Simulation summary

| compound | space group | functional | formation energy per atom [eV per atom] |
|---|---|---|---|
| tetragonal Sc₂MgZn | P4/mmm | AM05 | -0.20 |
| tetragonal Mg₂Pd | I4/mmm | HSE06 | -0.61 |
| SnHgS2 | P3m1 | r²SCAN | -0.35 |
| orthorhombic Cd₅ZnS₄Se₂ | Pmm2 | WC | -0.63 |